Calculated properties

When PbSi5Ge6 (space group P3m1) is calculated with PET-MAD-S 1.6 (machine-learned potential), the K0 is 70 GPa.
We ran rigid-ion Morse (force field) on Ba2SrTi3O9 (space group Cmmm) and found that its K0 is 164 GPa.